formula & system & functional & remark & core-level Zn 2p3/2 binding-energy shift (relative to the substrate's own line) [eV] \\
\hline
amorphous InGaZnO₄ bearing 6.9 OH groups per square nanometer & surface Zn atom (bonded to 4 O; 2.5 Å below the adsorbate-free surface's top heavy atom) beside intact adsorbed InCl3, 0.86 nm⁻² coverage & PBEsol ΔSCF on r²SCAN+rVV10 geometries & its lab check passed, but had no case like this; one small patch, and a learned potential made the glass; the surface is metastable, as it has a lower form; partly dissociated, with a bond stretched by over 18%; a bond of the surface opens & 0.17 \\